Computed values

formula; space group; theory; result; expt.
AgPb; P-6m2; r²SCAN; "density 10.73 g/cm³; energy relative to competing phases 161 meV atom⁻¹; cohesive energy E_c 2.68 eV atom⁻¹; N(E_F) 0.32 per eV per atom"; -
PdAu2; C2/m; r²SCAN; "product λ⟨ω²⟩ of EPC constant and mean square phonon frequency 17 meV²; logarithmic average phonon frequency ω_log in r2SCAN 9.7 meV"; -
Zr3Hf; Pm-3m; anisotropic Eliashberg theory in PBEsol; critical temperature within the anisotropic Migdal–Eliashberg formalism 11.1 K; -
SiBPF10; Cm; r2SCAN+rVV10; calculated direct band gap 6.64 eV; -
Sr2P2O7; Pnma; the Bethe-Salpeter equation (on r2SCAN's bands, from G0W0's gap); calculated first bright exciton energy (based on the G0W0 gap) 8.09 eV; -
PbZr3; Pm-3m; r²SCAN; calculated bandgap 0.00 eV; PbZr3 (A15, Pm-3n): band gap = 0 eV (a metal, no gap)
Na4I3Br; Pm-3m; r2SCAN+rVV10; "density 3.68 g/cm³; energy relative to competing phases 17 meV atom⁻¹; cohesive energy E_c 2.83 eV atom⁻¹"; -
Rh6CaSi4; P-6m2; r²SCAN; formation energy per atom -0.96 eV atom⁻¹; -